Simulation summary

Calculations on Cd₂RhScZn₂ (space group Imm2) with SCAN (remark: doubtful: it includes the strain energy of another functional's geometry) yield a formation energy referenced to the F4̄3m phases of ScRhZn₄ and ScRhCd₄ of 53.87 meV atom⁻¹.